AsB4GaSb4 in Cm, no. 8, (001) plane strained biaxially by -2.4% by DFT-r2SCAN => average volume per atom 18.3 A^3/atom
AgCaPb2 in P4/nmm, no. 129 by DFT-PBEsol => calculated E_gap 0.00 eV
IrRu in P-3m1, no. 164, (0001) plane strained biaxially by -2% by DFT-r2SCAN => average volume per atom 13.6 A^3/atom
NiAgSn2 in P21/m, -3% uniaxial strain along [010] by DFT-PBEsol => calculated E_gap 0.00 eV
Ga3SnSr2Zn4 in P-4m2, no. 115, (110) plane strained biaxially by -2.4% by DFT-r2SCAN => cell length a 4.393 Å, c lattice constant 10.68 Å, D_calc 6.164 g/cm³, mean NN distance 2.691 Å, shortest Sr nearest-neighbour distance 3.273 Å, maximum first-shell bond length around strontium 3.541 Å
ordered Ga0.25Al0.75P in Pmm2, no. 25, (100) plane strained biaxially by +1.5% by GAM => static ε_r 10.4
Mn2NSb in P-6m2, no. 187 by DFT-PBEsol (remark: not the ground state) => DOS near E_F (about ±0.2 eV) 0.874 states/eV per atom, average v_F 2.514 10⁵ m/s, electron spin polarization in an energy window around E_F -23.73 %, largest single-site spin moment (m_max) 1.724 Bohr magnetons
CH3BCl5NSi in P2_1/m, no. 11 by PBEsol+D3(BJ) => hole effective mass (harmonic mean over directions) 3.035 m_e